First-principles data

When an Ag dopant on a Mn site in Heusler MnCo2Ge (1 out of 8) is calculated with r²SCAN (remark: doubtful: the cells may be in different spin or electronic states, so their differences needn't come from the stated change), the D(E) averaged from about 0.4 eV below to about 0.4 eV above E_F is 0.381 states/eV per atom, the degree of spin polarisation around E_F is 29.04 %, the total spin magnetic moment of the cell is 40 μ_B and the highest spin moment of any atom is 3.350 μ_B. We ran HSE06 on an Al dopant on a Si site (3-fold site) in Hf3Ni2Si4 [C2/m] (1 out of 12) and found that its D(E) averaged from about 0.4 eV below to about 0.4 eV above E_F is 0.270 states/eV per atom.